According to DFT (PBEsol), SrMgZn2Ge2 in C2/m has a computed bandgap of 0.00 eV.

At the HSE06 hybrid DFT level, In2ZnSiTe4 in I-42m shows a computed bandgap of 0.19 eV.

According to HSE06 hybrid DFT, Cs3FrBr4 in Cmmm has a computed bandgap of 5.29 eV.

At the r2SCAN0 level, GdTaO4 in P2/c (-2% biaxial strain in the (001) plane) shows a computed bandgap of 6.88 eV.